the gas-phase dissociation Si(NMe2)(OEt) → Si(OEt) + NMe2 was studied in B2GP-PLYP-D3(BJ)//ωB97X-D3(BJ) (remark: not checked against measurements), where its bond dissociation energy D_0 equals 3.95 eV.

the gas-phase dissociation GaCl(NH3) → Ga(NH3) + Cl was studied in r2SCAN-D4//ωB97X-D3(BJ) (remark: not checked against measurements), where its bond dissociation energy D_0 equals 4.80 eV.

the gas-phase dissociation AlCl(NMe3) → Al(NMe3) + Cl was studied in B2GP-PLYP-D3(BJ)//ωB97X-D3(BJ) (remark: not checked against measurements), where its bond dissociation energy D_0 equals 5.14 eV.

Within B2GP-PLYP-D3(BJ)//ωB97X-D3(BJ), the gas-phase dissociation IrCp(CO)(NCMe) → IrCp(CO) + MeCN (NCMe: acetonitrile) (remark: not checked against measurements; a ground state's spin is unsure) is found to have a bond dissociation energy D_0 of 1.92 eV.

Within CCSD(T)//ωB97X-D3(BJ), Sr(OH) → Sr + OH (gas phase) (remark: not checked against measurements) is found to have a bond dissociation energy D_0 of 4.03 eV.

Within B2GP-PLYP-D3(BJ)//ωB97X-D3(BJ), bond breaking in a free CuH molecule to give neutral Cu and H atoms (remark: not checked against measurements) is found to have a bond dissociation energy D_0 of 2.59 eV.

Within B2GP-PLYP-D3(BJ)//ωB97X-D3(BJ), the gas-phase dissociation RhCp(CO)(OH2) → RhCp(OH2) + CO (remark: not checked against measurements) is found to have a bond dissociation energy D_0 of 2.50 eV.

Within PBE0-D3(BJ)//ωB97X-D3(BJ), SiH3Br → SiH2Br + H (gas phase) (remark: not checked against measurements) is found to have a bond dissociation energy D_0 of 3.65 eV.

the gas-phase dissociation TeO(OH)2 → Te(OH)2 + O was studied in B2GP-PLYP-D3(BJ)//ωB97X-D3(BJ) (remark: not checked against measurements), where its bond dissociation energy D_0 equals 4.12 eV.

Within B2GP-PLYP-D3(BJ)//ωB97X-D3(BJ), CHCl2Br → CCl2Br + H (gas phase) (remark: not checked against measurements) is found to have a bond dissociation energy D_0 of 3.86 eV.

the gas-phase dissociation Ir(hfac)(CO)2 → Ir(CO)2 + hfac (hfac: hexafluoroacetylacetonato) was studied in r2SCAN-D4//ωB97X-D3(BJ) (remark: not checked against measurements), where its bond dissociation energy D_0 equals 4.86 eV.

Within ωB97M-V//ωB97X-D3(BJ), the gas-phase dissociation AuCl(NH3) → AuCl + NH3 (remark: not checked against measurements) is found to have a bond dissociation energy D_0 of 1.91 eV.